{"compound": "(SH + H)/Ge(100)-(2×1) (one pair per dimer, all SH on one side of the row)", "system": "Hf atom (in Cl3Hf; bonded to 3 Cl, and to 2 S of the surface) of the adsorbed product of the step S-H* + HfCl4 → S-HfCl3* + HCl, surface concentration Γ = 0.78 nm⁻²", "method": "r2SCAN ΔSCF on r2SCAN+rVV10 geometries", "remark": "not checked against measurements; the product may have lower forms; less sure for a transition metal in a compound", "ΔBE_initial(Hf 4f7/2) vs. Hf bonded to 4 Cl in HfCl4(g) [eV]": -0.52}
{"compound": "atomic C at the stepped Rh(211) surface", "system": "1.4 C/nm², most stable site", "method": "RPBE on rescaled rev-vdW-DF2 geometries", "remark": "the same calculation in rev-vdW-DF2 missed its lab check on pure metals", "C adatom binding energy (gas reference: CH4 − 2 H2, exothermic negative) [eV]": 1.23}
{"compound": "MgO", "space_group": "Fm-3m", "system": "N on O's site, charge +4, Cs symmetry, local vibrational mode: the highest of 4", "method": "RPBE at r2SCAN's lattice", "remark": "its lab check passed, but had no case like this", "harmonic vibrational frequency [cm-1]": 922}
{"compound": "bare (-111) surface of monoclinic ZrO2", "system": "reaction Zr* + 4 iPrOH(g) → Zr vacancy holding 4 H + Zr(OiPr)4(g) at a top Zr atom (originally bonded to 6 O), surface area of 1.33 nm² per cell", "method": "HSE06-D3(BJ)//r2SCAN+rVV10", "remark": "r2SCAN+rVV10 missed its lab check on which materials etch; the last uptake includes an O atom's return to its site", "energy change of the overall reaction per etched atom [eV]": -0.48}
{"compound": "rocksalt MgO with 1 Al_Mg and 1 N_O per 16 f.u.", "system": "zero-stress geometry in I4mm, lowest-energy atomic arrangement found, axes chosen so that apc ≤ bpc ≤ cpc", "method": "LDA", "remark": "not checked against measurements; includes local shifts around the defects", "mean polar displacement Δ_Mg along a [Å]": 0.008, "average polar shift of Mg in the b direction [Å]": 0.000, "polar displacement parallel to c averaged over magnesium sites [Å]": 0.000, "ionic polarization P_ion (nominal charges) [μC/cm²]": 0.6}
{"compound": "bixbyite In2O3", "space_group": "Ia-3", "system": "Al on In's site, charge 0, S6 symmetry, local vibrational mode: the only one, in a phonon gap", "method": "RPBE at r2SCAN's lattice", "remark": "its lab check passed, but had no case like this", "harmonic vibrational frequency [cm-1]": 277}
{"compound": "rutile SnO2", "space_group": "No. 136", "system": "N_i defect, lowest-energy structure on the migration pathway", "method": "r2SCAN", "remark": "a rival form or path lies close; not checked against measurements", "trace of the relaxation volume tensor for q = +1, EF at the VBM [Å3]": 9.1, "ΔV_rel (q = +1, EF = EC) [Å3]": 17.7}
{"compound": "otherwise uncovered (110) surface of InAs", "system": "reaction C2H5* + H* → C2H6(g) (recombinative desorption) at two top atoms that face each other across a trough (In-C2H5 and As-H), A = 1.57 nm² per surface cell", "method": "transition-state theory on r2SCAN+rVV10", "remark": "this method missed its lab check on barriers", "log10 of the rate constant in s⁻¹ at 400 °C": 6.5, "log10 of the rate constant in s⁻¹ at 550 °C": 7.6, "log10 of the rate constant in s⁻¹ at 700 °C": 8.3}
{"compound": "HfAl2O5 glass", "system": "reaction Hf-O + HCl → Hf-Cl + H-O of one molecule with one Hf-O bond, site: one bond selected for low TS energy, length: 2.3 Å, attacked Hf neighbours: 7 O, leaving O neighbours: 2 Al + 1 Hf, angles to the bond at O: 99°, 128°", "method": "r2SCAN+rVV10", "remark": "a learned potential made the glass", "calculated Eg(Γ) before the molecule arrives [eV]": 4.72}
{"compound": "diamond cubic Si", "space_group": "No. 227", "system": "Mo_i defect, neutral charge state", "method": "HSE06 (partly with r2SCAN force constants) + T-matrix", "remark": "not checked against measurements; from a small supercell, whose images affect the defect strongly", "lowest-lying phonon scattering resonance frequency, phase-shift derived, sharp or broad [THz]": 6.5}
{"compound": "amorphous Ga-Zn oxide (Ga:Zn = 1:2)", "system": "Ga atom (bonded to 4 O at 1.77 to 1.91 Å), defect-free, quenched sample 5", "method": "r2SCAN", "remark": "such values missed their lab check; a learned potential made the glass", "⁷¹Ga C_Q [MHz]": -21.1, "asymmetry parameter η of the electric field gradient tensor": 0.85}
{"compound": "substitutional Zn on the Ti site in amorphous Ti47N33O20", "system": "site-averaged", "method": "r2SCAN", "remark": "a learned potential made the glass", "Bader charge on the Zn atom [e]": 1.06, "Bader region volume of the Zn atom [Å3]": 9.6, "magnetic moment per Zn atom [μ_B]": 0, "separation of the zinc atom from its closest neighbor [Å]": 2.01}
{"compound": "hydroxylated m-HfO2(-111) with 2.3 terminal OH, 2.3 bridging OH and 2.3 H2O per nm²", "system": "surface O atom (bonded to Hf, and to Ta of the adsorbate; accepting an H bond from O; 0.3 Å below the adsorbate-free surface's top heavy atom) beside the adsorbed product of the step O-H* + Ta(NMe2)5 → O-Ta(NMe2)4* + HNMe2, surface concentration Γ = 0.76 nm⁻²", "method": "r2SCAN ΔSCF on r2SCAN+rVV10 geometries", "remark": "its lab check passed, but had no case like this; the product may have lower forms", "O 1s core ionization energy (relative to the vacuum level of the surface with no adsorbate, calibrated using one experimental peak) [eV]": 534.79, "XPS chemical shift of O 1s from the substrate component [eV]": 0.05, "initial-state term of ΔEB(O 1s) relative to the substrate line [eV]": 0.19, "final-state term of ΔEB(O 1s) relative to the substrate peak [eV]": -0.14}
{"compound": "amorphous In-Ga oxide (In:Ga = 1:1)", "system": "Ga atom (neighbours O at 1.85, 1.86, 1.94 and 2.05 Å; H at 1.80 Å; nearest metal Ga at 2.91 Å; 1.6 Å from the defect) at an O vacancy holding one H (charge +1; as H on metal; the missing O was bonded to 1 In and 2 Ga; nearest metals Ga at 1.6 Å, In at 2.1 Å, Ga at 2.1 Å, In at 3.5 Å and Ga at 3.7 Å)", "method": "r2SCAN", "remark": "such values missed their lab check; a learned potential made the glass", "⁷¹Ga C_Q [MHz]": -14.7, "asymmetry parameter η of the electric field gradient tensor": 0.70}
{"compound": "a-InZnO (In:Zn = 1:3)", "system": "Zn atom (bonded to 4 O at 1.93 to 2.00 Å), non-defective cell, melt-quench realization 7", "method": "HSE06 on r2SCAN geometries", "remark": "such values missed their lab check; a learned potential made the glass", "⁶⁷Zn quadrupolar coupling constant C_Q [MHz]": 17.7}
{"compound": "amorphous 1:4:1 indium-gallium-zinc oxide", "system": "Ga atom (bonded to 4 O at 1.80 to 1.87 Å), non-defective cell, melt-quench realization 7", "method": "HSE06 on r2SCAN geometries", "remark": "such values missed their lab check; a learned potential made the glass", "⁷¹Ga C_Q [MHz]": -18.9}
{"compound": "dissociation of adsorbed cyclo[CH(CH3)CH2CH2CH2CH2] into cyclo[C(CH3)CH2CH2CH2CH2]* and H* on Hf/N-terminated HfN(100)", "method": "RPBE//rev-vdW-DF2", "remark": "the reactant is unbound in this method, so this means little", "forward barrier Ea,fwd, referenced to the adsorbed reactant [eV]": 1.96}
{"compound": "the gas-phase ligand exchange SiH2Cl2 + Si(CH3)3(N(CH3)2) → SiHCl2N(CH3)2 + SiH(CH3)3", "method": "PBE0-D3(BJ)//ωB97X-D3(BJ)", "remark": "not checked against measurements", "ΔH_rxn at 298 K [kJ mol⁻¹]": -21.9}
{"compound": "Pt", "space_group": "No. 225", "system": "Fe solute atom at the (111) surface, Fe adsorbed against a close-packed step (type B, triangular microfacet), adatom spacing 8.3 Å along the step, unreconstructed vicinal (332) with 12.8 Å terraces", "method": "LDA on rescaled PBEsol geometries", "μ(Fe) [μ_B]": 3.2}
{"compound": "gas-phase abstraction Sc(acac)3 + CH3 → Sc(CH3C(O)CHC(CH2)O)(acac)2 + CH4", "system": "acac: acetylacetonate", "method": "ωB97M-V//ωB97X-D3(BJ)", "ratio of the Eckart tunneling-corrected to the uncorrected rate constant for the highest TS at 100 °C": 7.7, "ratio of the Eckart tunneling-corrected to the uncorrected rate constant for the highest TS at 200 °C": 3.3, "ratio of the Eckart tunneling-corrected to the uncorrected rate constant for the highest TS at 300 °C": 2.2, "ratio of the Eckart tunneling-corrected to the uncorrected rate constant for the highest TS at 400 °C": 1.8}
{"compound": "clean CoO(100) surface", "system": "reaction CoCl2(CO)2* + 2 H* (on O) → Co vacancy holding 2 H + CoCl2(CO)2(g) at a top Co atom (originally bonded to 5 O), surface area of 1.42 nm² per cell", "method": "r2SCAN+rVV10", "remark": "not checked against measurements; a state is an ion pair, not a neutral adsorbed molecule; a state may be metastable; a structure isn't fully relaxed; another spin state is close in energy; its electronic state is in doubt", "desorption energy (E_des) of the etch product [eV]": 3.11}
{"compound": "Ge-terminated Si(001)-2×1, otherwise clean", "system": "reaction SnH2* → SnH* + H* (decomposition of an adsorbed fragment; the group's H moves to a surface Ge atom that is two bonds from its site) bridging the two atoms of one dimer (Ge and Ge), in-plane supercell area of 2.36 nm²", "method": "rev-vdW-DF2//r2SCAN+rVV10", "remark": "r2SCAN+rVV10 missed its lab check on barriers", "energy barrier [eV]": 0.38, "backward energy barrier [eV]": 0.95}
{"compound": "bare AlN(10-10) surface", "system": "reaction GaCl3(g) → GaCl2* + Cl* (dissociative adsorption; GaCl2 goes to the N atom and Cl to the Al atom) at two top atoms that face each other across a trough (bare Al and bare N), A = 1.23 nm² per surface cell", "method": "r2SCAN+rVV10", "remark": "other bonds change too", "ΔZPE‡ (transition state minus adsorbed state) [eV]": -0.01, "ZPE correction to the apparent activation barrier, measured from the separated reactants [eV]": 0.01, "ZPE(product) − ZPE(separated reactants) [eV]": 0.01}
{"compound": "4H-SiC", "system": "Sc atom occupying a Si lattice site paired with a vanadium atom occupying a Si lattice site, 4H polytype, charge -1, spin 1/2, on the quasi-cubic site of Si and the quasi-cubic site of Si, about C1 symmetry, nucleus: Si with 4 C at 1.83 to 1.90 Å, 3.15 Å from the atom with the most spin", "method": "PBEsol on HSE06 geometries", "Voronoi atomic spin population ρ [electrons]": 0.010}